First-principles data

| compound | space group | case | method | electron effective mass [m₀] |
|---|---|---|---|---|
| ordered Cd0.5Hg0.5Se0.25Te0.75 | P3m1 | superlattice with 2/2 periodicity | AK13 | 0.08 |